Simulation summary

According to DFT (r2SCAN), PtPdCuGa [P4mm] has a heat of formation of -0.45 eV per atom.

According to DFT (PBEsol), Cd3PbS2Te2 [R3m] has a heat of formation of -0.38 eV per atom.

According to PBEsol+SOC, zinc-blende ZnPo has a heat of formation of -0.07 eV per atom.

At the PET-OMat-S (machine-learned potential) level, YCo2P2 [I4/mmm] shows a heat of formation of -1.04 eV per atom.

According to rev-vdW-DF2, Hf2MoSe3Te3 [P3m1] has a heat of formation of -0.76 eV per atom.

At the DFT (r2SCAN) level, the platinum gold sulfide PtAuS2 [P2/m] shows a heat of formation of -0.28 eV per atom.

According to MACE-MPA-0 (machine-learned potential), intermetallic Mg4PdAg2 [R-3m] has a heat of formation of -0.32 eV per atom.

At the WC level, Na2LiSbSe4 [I-4] (remark: doubtful: it includes the strain energy of another functional's geometry) shows a heat of formation of -0.72 eV per atom.